{"compound": "beta-protactinium trihydride (100)", "system": "outermost layer a half layer of H, subsurface 2 H and Pa3H4", "method": "DFT-r2SCAN", "work function φ [eV]": 3.4}